orthorhombic Pd3Sr4P (space group Pmm2) / r²SCAN / density 5.32 g/cm³ / energy above competing phases 50 meV/atom / cohesive energy 3.63 eV/atom / states at Fermi level 0.39 per eV per atom
C11b Al2Fe / r²SCAN / density 4.81 g/cm³ / energy above competing phases -21 meV/atom / cohesive energy 4.21 eV/atom / states at Fermi level 0.01 per eV per atom
triclinic V4ZnCu3O14 (space group P1) / r2SCAN+U / density 3.87 g/cm³ / energy above competing phases 1 meV/atom
tetragonal BiSr2 (space group I4/mmm) / r²SCAN / density 5.38 g/cm³ / energy above competing phases 24 meV/atom / cohesive energy 2.90 eV/atom / states at Fermi level 0.30 per eV per atom; vs expt.: density = 5.75 g/cm³ (La2Sb type, X-ray diffraction)
double perovskite BiYBa2O6 (space group Fm-3m) / r²SCAN / density 6.97 g/cm³ / energy above competing phases 7 meV/atom / cohesive energy 5.42 eV/atom
rhombohedral TmTlTe2 (space group R-3m) / HSEsol / density 7.99 g/cm³ / energy above competing phases -51 meV/atom; vs expt.: density = 7.58 g/cm³ (α-NaFeO2 type, X-ray density)
tetragonal CoMnPrSi2 (space group I-4m2) / r²SCAN / density 6.17 g/cm³ / energy above competing phases 23 meV/atom / states at Fermi level 0.14 per eV per atom
cubic WHf3N4 (space group Pm-3m) / r²SCAN / density 14.34 g/cm³ / energy above competing phases 277 meV/atom / cohesive energy 7.14 eV/atom / states at Fermi level 0.45 per eV per atom
monoclinic ZrAg2TeO6 (space group C2/m) / r2SCAN+rVV10 / density 7.24 g/cm³ / energy above competing phases -6 meV/atom / cohesive energy 4.84 eV/atom
monoclinic Be2MgSe3 (space group Cc) / r²SCAN / density 3.88 g/cm³ / energy above competing phases 49 meV/atom / cohesive energy 3.89 eV/atom
orthorhombic RuV2B2 (space group Cmmm) / r²SCAN / density 7.52 g/cm³ / energy above competing phases 12 meV/atom / cohesive energy 6.33 eV/atom / states at Fermi level 0.61 per eV per atom
ScGaO3 (space group P63cm) / r²SCAN / density 4.97 g/cm³ / energy above competing phases -1 meV/atom / cohesive energy 6.05 eV/atom
Cs2SiS3 (space group C2/m) / r²SCAN / density 3.20 g/cm³ / energy above competing phases -45 meV/atom / cohesive energy 3.82 eV/atom
monoclinic Co2As2O5 (space group C2/c) / r2SCAN+U / density 4.84 g/cm³ / energy above competing phases 148 meV/atom
rhombohedral Rb2GeTeO6 (space group R3) / r²SCAN / density 5.01 g/cm³ / energy above competing phases 29 meV/atom / cohesive energy 4.07 eV/atom
rhombohedral Bi2Te3 (space group R-3m) / r2SCAN+rVV10 / density 7.59 g/cm³ / energy above competing phases -64 meV/atom / cohesive energy 2.79 eV/atom; vs expt.: density = 7.8587 g/cm³ (slightly Bi-rich), cohesive energy = 2.34 eV per atom (heats of formation)
tetragonal Al2AsP (space group P-4m2) / r²SCAN / density 3.06 g/cm³ / energy above competing phases 7 meV/atom / cohesive energy 4.04 eV/atom
Rb3ErF6 (space group Fm-3m) / r2SCAN+rVV10 / density 4.23 g/cm³ / energy above competing phases 72 meV/atom
rhombohedral LaCaC (space group R3m) / r²SCAN / density 3.75 g/cm³ / energy above competing phases 92 meV/atom / cohesive energy 4.64 eV/atom / states at Fermi level 0.40 per eV per atom
MnNbOF5·4H2O (space group P21) / r2SCAN+rVV10 / density 2.79 g/cm³ / energy above competing phases -6 meV/atom / cohesive energy 4.29 eV/atom; vs expt.: MnNbOF5(H2O)4 (orthorhombic): density = 2.91 g/cm³ (powder, X-ray density)
sulvanite VCu3S4 / r²SCAN / density 3.95 g/cm³ / energy above competing phases -122 meV/atom / cohesive energy 4.24 eV/atom; vs expt.: density = 4 g/cm³ (sulvanite, specific gravity)
orthorhombic MnYbO3 (space group Pnma) / r2SCAN+U / density 8.37 g/cm³ / energy above competing phases 25 meV/atom / states at Fermi level 0.65 per eV per atom
orthorhombic Ga5Ni5Ce2 (space group Pmmm) / r²SCAN / density 8.29 g/cm³ / energy above competing phases 6 meV/atom / cohesive energy 4.32 eV/atom / states at Fermi level 0.85 per eV per atom
dittmarite-type KMgPO4·H2O / r2SCAN+rVV10 / density 2.74 g/cm³ / energy above competing phases -20 meV/atom / cohesive energy 4.79 eV/atom